Task: estimate the r²SCAN on r²SCAN+rVV10 geometries result for a surface Rh atom (bonded to 9 Rh, and to Nb of the adsorbate; 0.1 Å above the adsorbate-free surface's top heavy atom) beside reacted NbCl5 (split into Cl4Nb (on Rh) and Cl (on Rh)) on clean Rh(111) (coverage 1.01 × 10¹⁴ cm⁻²) (remark: other products may be lower).
Answer: net Bader charge of the rhodium atom in the ground state -0.26 e and Bader charge of Rh with the core hole (hole charge included) -0.33 e

Task: estimate the transition-state theory on optB88-vdW//r²SCAN+rVV10 result for tetraisopropoxohafnium adsorbed on a full inhibitor layer of acetylacetone (enol) (bound by Hacac → C5H7O2* + ½ H2; 2.7 per nm²) on bare W(110) (1.48 nm² cell, gas at 10 Pa) (remark: not checked against measurements; with estimated vibrations).
Answer: log10(equilibrium coverage) of the molecularly adsorbed species at 250 °C, as a fraction of sites and with reactions neglected -5.8

Task: estimate the rev-vdW-DF2 with spin-orbit coupling result for 4-layer MoS2 with AbA BcB CaC AcA stacking (stacking listed bottom to top, anions in uppercase) (remark: not checked against measurements).
Answer: VBM at Γ relative to the vacuum level above -5.581 eV, layer-resolved VBM weight (layer 1, numbered bottom to top) 6 %, layer-resolved VBM weight (layer 2, numbered bottom to top) 34 %, layer-resolved VBM weight (layer 3, numbered bottom to top) 48 %, layer-resolved VBM weight (layer 4, numbered bottom to top) 13 % and conduction band minimum at 0.53 of the way along Γ–K relative to the top vacuum level -4.629 eV

Q: What does RPBE//r²SCAN+rVV10 give for the reaction O-H* + SiH(NMe2)3 → O-SiH(NMe2)2* + HNMe2 (first ligand exchange) on OH-covered a-SiO2 with 4.1 OH nm⁻² (1.45 nm² surface cell) (remark: not checked against measurements; one patch of a glass that a learned potential made)?
A: The pre-reaction adsorption energy, negative when bound is 0.16 eV, the energy of the separated products relative to the separated reactants is -0.57 eV, the overall reaction energy at the best site found, separated reactants to separated products is -0.75 eV, the energy of reaction from isolated reactants to adsorbed products, before any product desorbs is -0.35 eV and the desorption energy of the gaseous product is -0.22 eV.

Q: What does LAK on r²SCAN geometries give for an O atom (bonded to 1 In and 3 Zn; 3.80 Å from the defect) at an O vacancy holding one H (charge +1; as H on metal; the missing O was bonded to 2 In and 1 Zn; nearest metals In at 1.8 Å, Zn at 1.9 Å, In at 2.1 Å, In at 3.3 Å and Zn at 3.4 Å) in a-InGaZnO (In:Ga:Zn = 3:1:1) (remark: such values missed their lab check; a learned potential made the glass; includes a lasting rearrangement of the glass; the sign means little, as η is near 1)?
A: The electric quadrupole coupling constant C_Q of the O-17 nucleus is 2.41 MHz.

Task: estimate the HSE06-D3(BJ)//r²SCAN+rVV10 result for the etch step (*Si)2SiCl2 → the surface without it + SiCl2(g) (SiCl2 leaving; once the site has reacted with 1 HCl) on Si(100)-(2×1), with one H on each dimer atom (1.18 nm² cell) (remark: r2SCAN+rVV10 missed its lab check on desorption).
Answer: ΔE_rxn (to separated products) 3.75 eV and product desorption energy 0.60 eV

Q: What does r²SCAN+rVV10 give for the Ru monomer on monolayer WSe2 (remark: this method missed its lab check on metal adatoms)?
A: The energy of adsorption from the free atom (negative for stable adsorption) is -2.164 eV.

Task: estimate the HSE06 (relaxed in HSE06) result for amorphous indium gallium zinc oxide (In:Ga:Zn = 5:1:3 in atomic ratio) with interstitial oxygen (at a site where it rests at charge 0 as a peroxide ion, with O bonded to Zn at 2.02 Å, Zn at 2.03 Å, In at 2.40 Å, and O bonded to In at 2.13 Å, In at 2.14 Å) (remark: a learned potential made the glass; not checked against measurements, and a related check on crystals missed; one site in one model; includes a lasting rearrangement of the glass).
Answer: trap depth Ec − Et (0/-) 0.35 eV and trap level Et − Ev (0/-) 1.77 eV